First-principles data

crystal	symmetry	functional	result
CuZn2F8	C2/m	DFT-r2SCAN	nearest neighbours (Cu–F) 1.85 Å; nearest neighbours (Zn–F) 1.89 Å
Na2Sm2PaS6	C2/m	r2SCAN+rVV10	nearest neighbours (Pa–S) 2.72 Å; nearest neighbours (Sm–S) 2.79 Å; nearest neighbours (Na–S) 2.91 Å
La2NiPdGe4	Amm2	DFT-r2SCAN	nearest neighbours (Ni–Ge) 2.36 Å; nearest neighbours (Pd–Ge) 2.47 Å; nearest neighbours (La–Ge) 3.19 Å
KPbVO4	Pnma	DFT-r2SCAN	nearest neighbours (V–O) 1.68 Å; nearest neighbours (Pb–O) 2.33 Å; nearest neighbours (K–O) 2.75 Å
NaFeInF6	P42nm	r2SCAN+U	nearest neighbours (Fe–F) 2.04 Å; nearest neighbours (In–F) 2.07 Å; nearest neighbours (Na–F) 2.19 Å
SeI2Cl6	C2/c	r2SCAN+rVV10	nearest neighbours (Se–Cl) 2.17 Å; nearest neighbours (I–Cl) 2.51 Å
Cu2Au5Zn5	C2/m	DFT-r2SCAN	nearest neighbours (Cu–Zn) 2.52 Å; nearest neighbours (Cu–Au) 2.68 Å; nearest neighbours (Au–Zn) 2.69 Å
AuIrTe2	R-3m	r2SCAN+rVV10	nearest neighbours (Au–Te) 2.58 Å; nearest neighbours (Ir–Te) 2.65 Å